First-principles data

## bare W(110) surface, reaction [C4H11O3P]* + Ru(tmm)(CO)3 → [C4H11O3P]Ru(tmm)(CO)2* + CO (Ru(tmm)(CO)3 = tricarbonyl(trimethylenemethane)ruthenium) at a full inhibitor layer of butylphosphonic acid (bound by BuPO3H2 → PC4H10O3* + ½ H2; 5.4 per nm²), 1.48 nm² surface unit cell
optB88-vdW//r²SCAN+rVV10 results
remark: not checked against measurements; from a constrained structure, not a true saddle
apparent activation energy relative to the separated reactants: 6.11 eV
barrier height measured from the adsorbed state: 6.71 eV